Computed values

compound, case, method, remark, result
cyclo[CH(O)CHCHCH2CHCH] adsorbed on Rh(100), -, optB88-vdW//rev-vdW-DF2, the same calculation in rev-vdW-DF2 missed its lab check, "formation energy (against H2O(g), CH4(g) and H2(g)) 4.74 eV"
Ni(CO) on the Al-terminated (100) surface of NiAl, -, optB88-vdW//rev-vdW-DF2, the same calculation in rev-vdW-DF2 missed its lab check, "formation energy (against Ni(s), CH4(g), H2O(g) and H2(g)) 0.34 eV"
interstitial O near the interface of SiO2 on Si(110), "5.7 Å into the amorphous SiO2 from interface 2, bonded to 1 H + 1 O at charge 0, bonded to 1 H + 1 Si at charge -2, Fermi level at the VBM of Si, against O2 molecules", DFT (r2SCAN), one site in one model; the defect moves or rebonds away from this site; not checked against measurements, formation energy (charge 0) 1.24 eV; formation energy (charge -1) 1.89 eV
"SiHI2 on NiSi(111) (Ni/Si termination) precovered by 1,4-diisopropyl-1,4-diazabutadiene at 0.6 per nm²", "1.54 nm² cell, iPr-dad: 1,4-diisopropyl-1,4-diazabutadiene", optB88-vdW//rev-vdW-DF2, the same calculation in rev-vdW-DF2 missed its lab check on clean surfaces, "formation energy (against HI(g), SiH4(g) and H2(g)) -2.91 eV"
AlClI on Al-terminated ZrAl3(110) with the ZrAl₃-type (D0₂₃) structure, -, RPBE//rev-vdW-DF2, the same calculation in rev-vdW-DF2 missed its lab check, "formation energy (against Al(s), HCl(g), HI(g) and H2(g)) -2.88 eV"
CHOH on Ru(0001) with 5.9 preadsorbed Cl atoms per nm², supercell area of 1.02 nm², rev-vdW-DF2, this method missed its lab check on clean surfaces; an adsorbed state may be short-lived, "formation energy (against CH4(g), H2O(g) and H2(g)) 1.42 eV; change in adsorption energy from the clean surface (positive if weaker) 0.28 eV"
adsorbed SiI2N(C(CH3)(NCH(CH3)2))(CH(CH3)2) on CoSi2(110) (Co/Si termination), -, r2SCAN+rVV10//rev-vdW-DF2, the same calculation in rev-vdW-DF2 missed its lab check, "formation energy (against CH4(g), NH3(g), SiH4(g), HI(g) and H2(g)) 3.35 eV"
a P vacancy near the interface of Al2O3 on In-terminated InP(001), "1.9 Å into the InP from interface 2, the lower cation-terminated (001) face of InP against Al2O3, at a site bonded to 4 In, Fermi level at the VBM of InP, against black P", hybrid DFT (HSE06), one site in one model; the defect moves or rebonds away from this site; includes a wider rearrangement of the stack; not checked against measurements, formation energy (charge +3) -1.94 eV; formation energy (charge +2) -0.82 eV; formation energy (charge +1) 0.15 eV
indium on the arsenic site near the HfO2/indium-terminated InAs(001) interface, "1.1 Å into the InAs from interface 2, the lower cation-terminated (001) face of InAs against HfO2, at a site bonded to 4 In, Fermi level at the VBM of InAs, against tetragonal In and grey As", HISS, one site in one model; a hybrid's energy for a metal is a doubtful reference; not checked against measurements, formation energy (charge 0) 2.07 eV; formation energy (charge -1) 2.80 eV; formation energy (charge -2) 3.67 eV
H interstitial near the amorphous HfO2/amorphous In2O3 interface, "z = 2.3 Å into a-In2O3 (z = 0 at interface 1), nearest bonded atoms 1 O at q = +1 and 2 In at q = -1, ε_F = ε_VBM of a-In2O3, μ set by molecular H2", HISS, one site in one model; its depth differs with its charge; not checked against measurements, formation energy (charge -1) 4.25 eV
CH3O adsorbed on Mo(110) precovered with 5.3 Cl per nm², 1.12 nm² cell, optB88-vdW//rev-vdW-DF2, the same calculation in rev-vdW-DF2 missed its lab check on clean surfaces, "formation energy (against CH4(g), H2O(g) and H2(g)) -0.22 eV; change in adsorption energy from the clean surface (positive if weaker) 0.41 eV"
interstitial H near the interfaces of the Hf0.5Zr0.5O2/SiO2/Si(001) structure, "0.7 Å into the amorphous SiO2 from interface 2, the first interface of SiO2 with Hf0.5Zr0.5O2, bonded to 1 O at charge +1, bonded to 1 Hf + 1 Zr at charge -1, Fermi level at the VBM of Si, against H2 molecules", HISS, one site in one model; its depth differs with its charge; not checked against measurements, formation energy (charge -1) 0.90 eV
interstitial H near the interfaces of the ZrO2/SiO2/Si(001) structure, "0.7 Å into the amorphous SiO2 from interface 1, the upper (001) face of Si against SiO2, bonded to 2 Si at charge +1, bonded to 1 Zr at charge -1, Fermi level at the VBM of Si, against H2 molecules", HISS, one site in one model; its rebonding leaves an atom further out short of a bond; not checked against measurements, formation energy (charge 0) 1.23 eV
SiH2Cl on the Si-terminated (110) surface of Mo3Si precovered with 7.4 Br/nm², supercell area of 1.35 nm², RPBE//rev-vdW-DF2, the same calculation in rev-vdW-DF2 missed its lab check on clean surfaces, "formation energy (against SiH4(g), HCl(g) and H2(g)) 0.71 eV; change in adsorption energy from the clean surface (positive if weaker) 2.06 eV"
SiHI2 adsorbed on Ru/Si-terminated CsCl-type RuSi(110) precovered with 2.1 tmm per nm², "0.97 nm² cell, tmm: trimethylenemethane", rev-vdW-DF2, this method missed its lab check on clean surfaces, "formation energy (against HI(g), SiH4(g) and H2(g)) -3.43 eV; change in adsorption energy from the clean surface (positive if weaker) 0.07 eV"
RuH2(PF3)3(ads) on RuAl(110) with Al/Ru termination, -, rev-vdW-DF2, "this method missed its lab check; some starts fell apart, so it may be short-lived", "formation energy (against Ru(s), HF(g), PH3(g) and H2(g)) -8.24 eV"
cyclo-CCCHCHCH adsorption structure on Pt(111), -, r2SCAN+rVV10//rev-vdW-DF2, the same calculation in rev-vdW-DF2 missed its lab check, formation energy (against CH4(g) and H2(g)) 6.89 eV
interstitial F in amorphous InGaZnO4 (cooling rate of 3 × 10¹² K/s), "at a site where it rests at charge -1 as a fluoride ion, with F bonded to Zn at 2.04 Å, In at 2.23 Å, Zn at 2.30 Å, In at 2.43 Å, Fermi level at the conduction band minimum, against ½F2", hybrid DFT (HSE06), a learned potential made the glass; not checked against measurements; one site in one model; includes a lasting rearrangement of the glass, formation energy (charge -1) -3.13 eV
Ir(CO)2 on the Si-terminated IrSi(011) surface (axes b < a < c) with a precoverage of 15.3 Si per nm², supercell area of 1.57 nm², optB88-vdW//rev-vdW-DF2, the same calculation in rev-vdW-DF2 missed its lab check on clean surfaces; the surface itself rearranges; the layer rearranges into a lower form than its reference; an adsorbed state may be short-lived; the layer is metastable, "formation energy (against Ir(s), CH4(g), H2O(g) and H2(g)) 1.50 eV; change in adsorption energy from the clean surface (positive if weaker) -0.54 eV"
Hf_Si near the interface of amorphous SiO2 capped with orthorhombic Hf0.5Zr0.5O2(100), "6.0 Å into the amorphous SiO2 from interface 2, at a site bonded to 4 O, Fermi level at the VBM of orthorhombic Hf0.5Zr0.5O2, against hcp Hf and Si", DFT (r2SCAN), one site in one model; not checked against measurements, formation energy (charge 0) -0.37 eV
V_As near the Al2O3/GaAs(001) interface (Ga-terminated GaAs), "1.7 Å into the GaAs from interface 1, the upper cation-terminated (001) face of GaAs against Al2O3, at a site bonded to 4 Ga, Fermi level at the VBM of GaAs, against grey As", HISS, one site in one model; includes a wider rearrangement of the stack; not converged with the cell's size; not checked against measurements, formation energy (charge -1) 4.61 eV
interstitially incorporated O close to where the SiO2 film meets the 4H-SiC(11-20) substrate, "interface 1, 0.8 Å into a-SiO2, charge 0: bonded to 2 Si, charge -2: bonded to 2 Si, E_F at VBM of 4H-SiC, against gas-phase O2 molecules", HISS, one site in one model; its rebonding leaves an atom further out short of a bond; its depth differs with its charge; not checked against measurements, formation energy (charge -1) 1.40 eV
O-site Cl dopant in a-In2O3, "O site initially coordinated by four In (2.10, 2.18, 2.21, 2.22 Å), Fermi level at the CBM, chemical potentials from ½Cl2 and ½O2", DFT (r2SCAN), a learned potential made the glass; not checked against measurements; one site in one model; includes a lasting rearrangement of the glass, formation energy (charge +1) 0.71 eV
AlCpI adsorbed on Al/Cu-terminated θ-CuAl2(101), -, RPBE//rev-vdW-DF2, "the same calculation in rev-vdW-DF2 missed its lab check; some starts fell apart, so it may be short-lived", "formation energy (against Al(s), CH4(g), HI(g) and H2(g)) 5.39 eV"